Crystal  Symmetry  Theory  Remark  Energy of formation [eV/atom]
Ag2HgO4  I41/a, #88  optB88-vdW  doubtful: it includes the strain energy of another functional's geometry  -0.36